{"compound": "HfZrN2(10-11) surface", "space_group": "P63/mmc", "method": "r²SCAN", "electron work function [eV]": 3.14}
{"compound": "Hf4AsN4Te", "space_group": "P-6m2", "method": "r²SCAN", "enthalpy of formation [eV per atom]": -1.59}
{"compound": "Eu3Al2Si3O12", "space_group": "Ia-3d", "method": "r²SCAN", "cell volume per atom [Å³/atom]": 11.2}
{"compound": "Hf2TaBi", "space_group": "P4/nmm", "method": "r²SCAN", "enthalpy of formation [eV per atom]": -0.02}
{"compound": "Ag16Cu7Rh(PO4)8", "space_group": "P1", "method": "HSE", "calculated band gap [eV]": 1.27}
{"compound": "CaAgMo2O8", "space_group": "P1", "system": "spin-unpolarized", "method": "r2SCAN+U", "calculated smallest direct gap [eV]": 1.97}
{"compound": "Ge4TeSe3(210) surface", "space_group": "Pmn21", "method": "r2SCAN+rVV10", "surface energy γ [J m⁻²]": 0.33}
{"compound": "TiSi6(BH4)4F24", "space_group": "C2", "system": "neutral vacancy on the boron sublattice", "method": "r2SCAN+rVV10", "vacancy-induced Δμ_tot [Bohr magnetons]": 1}
{"compound": "Sc4Ti3O12", "space_group": "P-1", "system": "nitrogen-for-oxygen substitution", "method": "the study of a defect (r2SCAN, along one configuration coordinate)", "total Huang-Rhys (HR) factor of the defect centre": 18.5, "acceptor emission bandwidth at RT [eV]": 0.68}
{"compound": "CuBe2AlTe4", "space_group": "I-42m", "method": "r2SCAN+rVV10", "cell volume per atom [Å³/atom]": 24.7}
{"compound": "Al3SbI6", "space_group": "P21", "method": "r2SCAN+rVV10", "shear modulus [GPa]": 8, "Young modulus [GPa]": 20}
{"compound": "RhAuSn2", "space_group": "P-3m1", "method": "r²SCAN", "enthalpy of formation [eV per atom]": -0.34}